Calculated properties

CCSD(T)//ωB97X-D3(BJ) run on the gas-phase dissociative ionization e⁻ + TiH(vinyl)3 → TiH(vinyl)2⁺ + C2H3 + 2 e⁻ (remark: not checked against measurements; some of this molecule's thresholds have a large triples correction) finished: E_th (thermochemical, 0 K) = 9.74 eV
r2SCAN-D4//ωB97X-D3(BJ) run on gas-phase dissociative electron attachment e⁻ + NbCl4(OiPr) → NbCl4⁻ + OiPr (remark: not checked against measurements) finished: E_th (thermochemical, 0 K) = 1.01 eV
B2GP-PLYP-D3(BJ)//ωB97X-D3(BJ) run on gas-phase ion-pair formation e⁻ + ScCl2(NMe2) → ScCl(NMe2)⁺ + Cl⁻ + e⁻ (remark: not checked against measurements) finished: E_th (thermochemical, 0 K) = 7.91 eV
PBE0-D3(BJ)//ωB97X-D3(BJ) run on gas-phase dissociative electron attachment e⁻ + MnCp(CO)(PF3) → MnCp(CO) + PF3⁻ (remark: not checked against measurements; a ground state's spin is unsure) finished: E_th (thermochemical, 0 K) = 1.07 eV
PBE0-D3(BJ)//ωB97X-D3(BJ) run on gas-phase dissociative ionization e⁻ + Hf(CF3)(NMe2)3 → Hf(CF3)(NMe2)2 + NMe2⁺ (rearranged) + 2 e⁻ (remark: not checked against measurements) finished: E_th (thermochemical, 0 K) = 10.09 eV
CCSD(T)//ωB97X-D3(BJ) run on WCl3Br⁻ + Cl dissociation channel of electron attachment to an isolated WCl4Br molecule (remark: not checked against measurements; a large triples correction) finished: E_th (thermochemical, 0 K) = 0.42 eV
B2GP-PLYP-D3(BJ)//ωB97X-D3(BJ) run on gas-phase ion-pair formation e⁻ + Mg(EtCp)(OH) → Mg(EtCp)⁺ + OH⁻ + e⁻ (remark: not checked against measurements) finished: E_th (thermochemical, 0 K) = 9.35 eV
B2GP-PLYP-D3(BJ)//ωB97X-D3(BJ) run on gas-phase dissociative ionization e⁻ + La(NHMe)3 → La(NHMe)2⁺ (rearranged) + NHMe + 2 e⁻ (remark: not checked against measurements) finished: E_th (thermochemical, 0 K) = 8.35 eV
CCSD(T)//ωB97X-D3(BJ) run on gas-phase dissociative electron attachment e⁻ + Se(NH2)(NHtBu) → Se(NHtBu) + NH2⁻ (remark: not checked against measurements) finished: E_th (thermochemical, 0 K) = 1.52 eV
CCSD(T)//ωB97X-D3(BJ) run on process e⁻ + Co(CO)2(NO)(NH3) → Co(CO)2(NO)⁻ + NH3 (DEA, gas phase) (remark: not checked against measurements; some of this molecule's thresholds have a large triples correction) finished: E_th (thermochemical, 0 K) = -0.69 eV
CCSD(T)//ωB97X-D3(BJ) run on gas-phase EI fragmentation pathway TaFCl4 + e⁻ → TaFCl3 + Cl⁺ + 2e⁻ (remark: not checked against measurements) finished: E_th (thermochemical, 0 K) = 16.72 eV
PBE0-D3(BJ)//ωB97X-D3(BJ) run on gas-phase electron-impact dissociative ionization e + Cr(CO)5(PF3) → Cr(CO)4(PF3)⁺ + CO + 2e (remark: not checked against measurements; the double hybrid and the other functionals disagree; a ground state's spin is unsure) finished: E_th (thermochemical, 0 K) = 9.93 eV
B2GP-PLYP-D3(BJ)//ωB97X-D3(BJ) run on the gas-phase ion-pair formation e⁻ + InMe2(NMe2) → InMe2⁻ + NMe2⁺ (rearranged) + e⁻ (remark: not checked against measurements) finished: E_th (thermochemical, 0 K) = 7.22 eV
r2SCAN-D4//ωB97X-D3(BJ) run on gas-phase dissociative ionization e⁻ + BCl2(hfac) → BCl(hfac)⁺ + Cl + 2 e⁻, hfac: hexafluoroacetylacetonato (remark: not checked against measurements) finished: E_th (thermochemical, 0 K) = 10.55 eV
B2GP-PLYP-D3(BJ)//ωB97X-D3(BJ) run on the gas-phase dissociative electron attachment e⁻ + WF5(NiPr2) → WF5⁻ + NiPr2 (remark: not checked against measurements) finished: E_th (thermochemical, 0 K) = 1.06 eV
r2SCAN-D4//ωB97X-D3(BJ) run on gas-phase dissociative electron attachment e⁻ + Ni(OH)(dmamp) → Ni(OH) + dmamp⁻, dmamp: 1-dimethylamino-2-methyl-2-propoxo (remark: not checked against measurements) finished: E_th (thermochemical, 0 K) = 2.77 eV
CCSD(T)//ωB97X-D3(BJ) run on gas-phase ion-pair formation e⁻ + Al(CH2tBu)Cl2 → AlCl2⁻ + CH2tBu⁺ (rearranged) + e⁻ (remark: not checked against measurements) finished: E_th (thermochemical, 0 K) = 7.71 eV
B2GP-PLYP-D3(BJ)//ωB97X-D3(BJ) run on the gas-phase dissociative electron attachment e⁻ + MoCl(PMe3) → Mo(PMe3)⁻ (as loosely held pieces) + Cl (remark: not checked against measurements) finished: E_th (thermochemical, 0 K) = 4.85 eV
CCSD(T)//ωB97X-D3(BJ) run on the gas-phase dissociative electron attachment e⁻ + Sn(OH)(Me-amd) → Sn(OH)⁻ + Me-amd, Me-amd: N,N'-dimethylacetamidinato (remark: not checked against measurements) finished: E_th (thermochemical, 0 K) = 2.72 eV
B2GP-PLYP-D3(BJ)//ωB97X-D3(BJ) run on gas-phase dissociative electron attachment e⁻ + Mg(NHMe)(NEtMe) → Mg(NHMe) + NEtMe⁻ (remark: not checked against measurements) finished: E_th (thermochemical, 0 K) = 2.36 eV
r2SCAN-D4//ωB97X-D3(BJ) run on gas-phase dissociative electron attachment e⁻ + MnCp(CO)(N2) → MnCp(N2)⁻ (as loosely held pieces) + CO (remark: not checked against measurements; a ground state's spin is unsure) finished: E_th (thermochemical, 0 K) = 1.45 eV
r2SCAN-D4//ωB97X-D3(BJ) run on gas-phase dissociative electron attachment e⁻ + VHEt3 → VHEt2⁻ (rearranged) + C2H5 (remark: not checked against measurements) finished: E_th (thermochemical, 0 K) = 1.06 eV
CCSD(T)//ωB97X-D3(BJ) run on gas-phase electron-impact process AlF3·py + e⁻ → AlF2·py⁺ + F + 2 e⁻, py: pyridine (remark: not checked against measurements) finished: E_th (thermochemical, 0 K) = 12.77 eV
CCSD(T)//ωB97X-D3(BJ) run on gas-phase dissociative ionization e⁻ + SiF2(OtBu) → SiF2⁺ + OtBu + 2 e⁻ (remark: not checked against measurements) finished: E_th (thermochemical, 0 K) = 13.75 eV
CCSD(T)//ωB97X-D3(BJ) run on ReF4⁻ + O dissociation channel of electron attachment to an isolated ReOF4 molecule (remark: not checked against measurements; some of this molecule's thresholds have a large triples correction; a ground state's spin is unsure) finished: E_th (thermochemical, 0 K) = 3.14 eV
B2GP-PLYP-D3(BJ)//ωB97X-D3(BJ) run on the gas-phase dissociative electron attachment e⁻ + CuCp(NH3) → Cu(NH3)⁻ (as loosely held pieces) + Cp (remark: not checked against measurements) finished: E_th (thermochemical, 0 K) = 2.59 eV
PBE0-D3(BJ)//ωB97X-D3(BJ) run on gas-phase dissociative ionization e⁻ + PH(NEt2)2 → P(NEt2)2⁺ + H + 2 e⁻ (remark: not checked against measurements) finished: E_th (thermochemical, 0 K) = 8.37 eV
PBE0-D3(BJ)//ωB97X-D3(BJ) run on the gas-phase dissociative electron attachment e⁻ + Nb(iPr)Cl4 → Nb(iPr)Cl3 + Cl⁻ (remark: not checked against measurements) finished: E_th (thermochemical, 0 K) = -0.38 eV
CCSD(T)//ωB97X-D3(BJ) run on gas-phase dissociative electron attachment e⁻ + SnMe2(tBu) → SnMe(tBu) + CH3⁻ (remark: not checked against measurements) finished: E_th (thermochemical, 0 K) = 1.66 eV
CCSD(T)//ωB97X-D3(BJ) run on gas-phase dissociative electron attachment e⁻ + SnEt2Cl2 → SnEt2Cl + Cl⁻ (remark: not checked against measurements) finished: E_th (thermochemical, 0 K) = 0.56 eV
CCSD(T)//ωB97X-D3(BJ) run on gas-phase ion-pair formation e⁻ + Ni(CO)(PMe3) → Ni(CO)⁻ + PMe3⁺ + e⁻ (remark: not checked against measurements; some of this molecule's thresholds have a large triples correction) finished: E_th (thermochemical, 0 K) = 9.20 eV
r2SCAN-D4//ωB97X-D3(BJ) run on gas-phase dissociative ionization e⁻ + W(C2Me2)(CO)5 → W(CO)5 + MeC≡CMe⁺ + 2 e⁻, C2Me2: 2-butyne (remark: not checked against measurements) finished: E_th (thermochemical, 0 K) = 10.34 eV